{"formula": "As2HKO6", "sg": "C2", "xc": "HSE06", "formation energy [eV per atom]": -1.26}